At the HSE06+D3(BJ) level, skippenite (Bi₂Se₂Te) (shear strain of +2.4% between the [11̄00] and [112̄0] directions) shows a lowest optical-branch frequency at the BZ center (negative for an imaginary mode) of 45.19 cm⁻¹.

At the mTASK level, alpha-Zr₂N₂S shows a computed minimum direct band gap of 2.509 eV.

According to GGA-PBEsol, ordered Hg₀.₃₇₅Cd₀.₆₂₅S (R3m) has a C33 of 94.22 GPa, a C44 of 14.60 GPa, a ν (Hill average) of 0.373, a polycrystalline longitudinal elastic wave velocity vl of 3.761 km s⁻¹, a vt (polycrystal) of 1.693 km s⁻¹ and an elastic Debye temperature θD of 194.6 K.

According to HSE, Hf2TiSiO8 (I-4m2) (at 9 GPa) has a computed E_gap of 5.67 eV.

According to HSE06+D3(BJ), 1T-hafnium(IV) selenide (uniaxial [112̄0] strain of -1.6%) has a lowest optical-branch frequency at the BZ center (negative for an imaginary mode) of 110.2 cm⁻¹.

According to PBEsol+DMFT, the Zr-Co-Zn compound Zr₃CoZn₂ (P4/mmm) (remark: not the ground state) has a largest lasting magnetic moment of any d shell in the paramagnetic regime of 0.519 μB, a largest instantaneous d-shell magnetic moment of 1.532 μB and a ratio of the quasiparticle effective mass to the band mass of 1.334.

At the MACE-MPA-0 (machine-learned potential) level, magnesium indium oxide (MgIn₃O) (Pm3̄m) shows a formation energy of -0.35 eV/atom.

According to r²SCAN, strontium rhodium gallium nitride (Sr₂RhGaN) (P4/mmm) has a mean atomic volume of 22.2 Å³ per atom.

According to GGA-PBEsol, AuIn (P63/mmc) has a lowest optical-branch frequency at the BZ center (negative for an imaginary mode) of 61.26 cm⁻¹.

At the WC level, the Y-Ni-Ga compound YNi₂Ga (R3̄m) shows an electronic density of states near the Fermi level (within about 0.2 eV) of 0.614 states/eV per atom and a ⟨vF⟩ of 4.809 10⁵ m/s.

According to MACE-MPA-0 (machine-learned potential), Cs₂SeN₂ (R3̄m) (remark: doubtful: it relaxed to a cell whose proportions differ from the given one's by over 8%) has a lowest optical-branch frequency at the BZ center (negative for an imaginary mode) of 44.65 cm⁻¹.

According to PET-OMat-S (machine-learned potential), the Nb-Os-Ni-Sn compound Nb₂OsNiSn₂ (I4̄2d) has a C44 of 58.32 GPa, a ν (Hill average) of 0.330, a polycrystalline longitudinal elastic wave velocity vl of 5.002 km s⁻¹, a vt (polycrystal) of 2.518 km s⁻¹ and an elastic Debye temperature θD of 312.7 K.

According to MACE-MPA-0 (machine-learned potential), Sn₄Ge₇Si (P3m1) (-3% (0001) biaxial strain, out-of-plane dimension fixed) has a lowest optical-branch frequency at the BZ center (negative for an imaginary mode) of 29.24 cm⁻¹.

According to r²SCAN, Pd5Ga (P-62m) has a formation energy of -0.32 eV/atom.

According to GGA-PBEsol, spinel MgV₂O₄ (uniaxial [001] strain of +1.6%) (remark: not the ground state) has a net spin moment of 0.54 μ_B/atom.

At the PET-OMAD-S (machine-learned potential) level, GaAl5P3As3 (P3m1) shows a lowest optical-branch frequency at the BZ center (negative for an imaginary mode) of 42.46 cm⁻¹, an average κL at room temperature of 29.70 W/(m K), a phonon thermal conductivity perpendicular to the c-axis at room temperature of 34.23 W/(m K), a lattice thermal conductivity parallel to c (300 K) of 20.63 W/(m K) and an average lattice thermal conductivity of the isotopically pure crystal at room temperature of 29.89 W/(m K).

According to GGA-PBEsol, the Fr-Rb-Ag-Bi compound FrRb₂Ag₃Bi₂ (R3̄m) has a lowest optical-branch frequency at the BZ center (negative for an imaginary mode) of 28.70 cm⁻¹.

According to LDA, Ge₃C (R3m) has a C13 of 63.27 GPa, a C33 of 235.1 GPa, a C44 of 52.14 GPa, a ν (Hill average) of 0.283, a Vickers hardness (empirical model) of 7.478 GPa and a polycrystalline longitudinal elastic wave velocity vl of 5.350 km s⁻¹.

At the HSE level, Rb2PtS2 (Immm) shows a computed minimum direct band gap of 3.025 eV.

According to GW (G₀W₀@HSE06), spinel cadmium aluminum oxide (shear strain of +4.5% between the [110] and [001] directions) has a computed minimum direct band gap of 5.106 eV.

According to rVV10, Ta₂NbGeSi₅ (C2) (remark: doubtful: it includes the strain energy of another functional's geometry) has a formation energy of -0.30 eV/atom.

At the PET-MAD-S 1.6 (machine-learned potential) level, 15R-zinc monosulfide shows an average κL at room temperature of 33.71 W/(m K), a phonon thermal conductivity perpendicular to the c-axis at room temperature of 35.35 W/(m K) and an average lattice thermal conductivity of the isotopically pure crystal at room temperature of 37.48 W/(m K). When ZnS (phase not stated) is measured, the thermal conductivity is 27 W/(m K) (polycrystal, CVD, multispectral grade). When ZnS (wurtzite, P63mc) is measured, the thermal conductivity is 27 W/(m K) (in the basal plane).

At the HSE level, BaSrLaNbO₆ (Cm) shows a mean atomic volume of 15.6 Å³ per atom.

At the HSE level, titanium(IV) oxide (Pna2₁) (uniaxial [010] strain of +2%) shows a computed minimum direct band gap of 4.931 eV. When unstrained TiO2 (anatase, I41/amd) is measured, the smallest direct gap is 3.5 eV.

At the HSE level, the Sr-Ru-Zn compound SrRuZn (P6̄m2) shows a C13 of 39.43 GPa, a C33 of 56.65 GPa, a C44 of 31.79 GPa, a ν (Hill average) of 0.303, a polycrystalline longitudinal elastic wave velocity vl of 3.900 km s⁻¹ and a vt (polycrystal) of 2.073 km s⁻¹.

At the PET-OMAD-S (machine-learned potential) level, Hf₃CN₂ (I4/mmm) shows a mean atomic volume of 11.7 Å³ per atom.

According to r²SCAN, vanadium tungsten nitride (VWN₂) (P6̄2m) has a bulk modulus K of 382 GPa.

At the B3LYP level, GaAlPBi (Pmm2) shows a computed E_gap of 0.31 eV.

At the r²SCAN level, chalcopyrite zinc germanium diphosphide (I4̄2d) (biaxial ε∥ = +3.6%, (001) plane) shows a length of lattice vector a of 5.640 angstrom, a cell parameter along the c axis of 10.38 angstrom, a density ρ of 4.023 g cm⁻³, a mean nearest-neighbor separation of 2.367 angstrom, a min. Zn–1NN distance of 2.404 angstrom and a distance from zinc to the furthest atom in its first coordination sphere of 2.404 angstrom. In experiments on unstrained ZnGeP2 (chalcopyrite, I-42d), a = 5.465, c = 10.708 Å (single crystal) and the density is 4.17 g/cm³.

At the PET-MAD-S 1.6 (machine-learned potential) level, Ga₅AlP₃As₃ (P3m1) shows a bulk modulus K of 71 GPa.

At the r²SCAN level, Be₂Zn₂SeTe₃ (Cm) shows a conduction-band effective mass of 0.22 m_0.

At the GW (G₀W₀@r²SCAN) level, hafnium germanate (Cmmm) shows a computed E_gap of 3.72 eV.